Simulation summary

Task: estimate the GFN1-xTB (tight binding) result for tetragonal SnGeSi6 [P-42m] (at 1 GPa).
Answer: average volume per atom 23 Å3/atom